- Si(100)-(2×1), with one NH2 and one H on each dimer, and every NH2 on the same side of the row, O atom (in O2Ru; bonded to Ru, and to 2 Si of the surface) of reacted RuO4 (split into ORu (on Si) and 3 × O (on Si)), coverage 0.85 per nm²: r²SCAN ΔSCF on r²SCAN+rVV10 geometries (remark: not checked against measurements; other products may be lower) core-level O 1s binding-energy shift (relative to O bonded to Ru in gaseous RuO4) -3.62 eV, initial-state part of the O 1s shift (relative to O bonded to Ru in gaseous RuO4) -2.20 eV, final-state (screening) part of the O 1s shift (relative to O bonded to Ru in gaseous RuO4) -1.42 eV
- all-amorphous SiO2-on-InGaZnO4 stack, O atom (bonded to 1 Zn at 1.96 Å and 2 In at 2.09 to 2.11 Å; 1.5 Å from the defect's centre; 2.3 Å into the amorphous InGaZnO4 from the interface) at a Ga vacancy with added H (charge -2; 3.0 Å into the amorphous InGaZnO4 from the interface) in a stack: PBEsol ΔSCF on HSE06 geometries (remark: atoms' shifts narrowly missed their lab check; one small model of the interface; includes a wider rearrangement of the stack) core-level O 1s binding-energy shift (relative to the mean line inside the amorphous InGaZnO4 without the defect) -0.36 eV, initial-state part of the O 1s shift (relative to the mean line inside the amorphous InGaZnO4 without the defect) -0.51 eV, final-state (screening) part of the O 1s shift (relative to the mean line inside the amorphous InGaZnO4 without the defect) 0.15 eV
- all-amorphous Al2O3-on-InGaZnO4 stack, O atom (bonded to 1 Al at 1.76 Å and 2 In at 2.00 to 2.15 Å; 4.5 Å from the defect's centre; 2.0 Å into the amorphous InGaZnO4 from the interface) at an O vacancy with added 2 Cl (charge +2; 1.2 Å into the amorphous InGaZnO4 from the interface) in a stack: HSE06 ΔSCF (remark: atoms' shifts narrowly missed their lab check; one small model of the interface; includes a wider rearrangement of the stack) core-level O 1s binding-energy shift (relative to the mean line inside the amorphous InGaZnO4 without the defect) -0.25 eV
- amorphous phase of In-Ga-Zn-O with 1:4:1 cation stoichiometry, O atom (of a hydroxyl; neighbours Zn at 2.09 Å (which has 4 O), In at 2.13 Å (5 O), Zn at 2.22 Å (5 O); H at 1.041 Å; 1.04 Å from the defect) at interstitial H (charge -1; as a hydroxyl; nearest metals Zn at 2.4 Å, Ga at 2.5 Å, In at 2.6 Å, Zn at 2.7 Å and Zn at 2.7 Å): r²SCAN ΔSCF (remark: a learned potential made the glass; it may ionize in a larger cell; metals trap two of the electrons, and in HSE06 such forms are almost never as stable as charge +1; without the cell's charged background, about 0.2 eV higher per unit of positive charge) core-level O 1s binding-energy shift (relative to its element's mean in the defect-free film) -0.26 eV